Cs4CaGe3Br12 [Im-3m]; r2SCAN+rVV10; conduction-band effective mass: 0.28 m₀
BaGe2F6 [C2/c]; r2SCAN; conduction-band effective mass: 3.20 m₀